formula; space group; theory; result
Ba3In8Sn3; No. 71; DFT-r2SCAN; "free-carrier plasma energy without interband screening 3.49 eV; lowest bare plasma energy over all polarisations 3.07 eV; ħω of the lowest plasmon 10.76 eV; plasmonic quality factor −ε1/ε2 at 633 nm 0.32; solar absorptance αs (opaque) 32 %; visible light transmittance of a 10 nm film 19 %"
CsKZrSe3; No. 15; r²SCAN+rVV10; "Vzz(Cs) -4.47 ×10²¹ V/m²; ηQ(Cs) 0.18; Cs NQCC (absolute value) 0.371 MHz; highest NQR transition frequency for Cs 0.079 MHz; Vzz(K) 1.13 ×10²¹ V/m²; ηQ(K) 0.76"
HfTiFeRu; No. 99; DFT-r2SCAN; electronic DOS at the Fermi energy 0.28 per eV per atom
Cs3MnH6; No. 225; DFT-HSE06; computed VBM–CBM gap 0.00 eV
Ba4SrTa3O12; No. 229; DFT-r2SCAN; "real part of the dielectric function at 633 nm 2.9; Im(ε) at 633 nm 0.35"
Sr2CrSbO6; P21/c; r²SCAN+U shifted to the HSE06 gap; "refractive index at 589 nm nearly normal to the ac plane 2.00; index of refraction at 589 nm for light polarized perpendicular to the ab-plane 2.00; RI at 589 nm (vibration direction 6° from a) 2.01"
Nb2VW8; C2/m; DFT-r2SCAN; bulk modulus B0 279 GPa
U2Ni21B6; Fm-3m; DFT-r2SCAN; U magnetic moment 0.48 μ_B